DFT results

formula & symmetry & system & functional & remark & charge-state transition level (0/-1) referenced to the VBM [eV] & pressure coefficient of the energy separation from the VBM up to the (0/-1) level [meV/GPa] & d(EC − ET)/dp, 0/-1 level [meV/GPa] \\
\hline
diamond-cubic Ge & Fd-3m & vacancy of Ge next to interstitial H, in its lowest form at each charge & DD-r²SCAN & the spin is unsure & 0.13 & 0 & 48 \\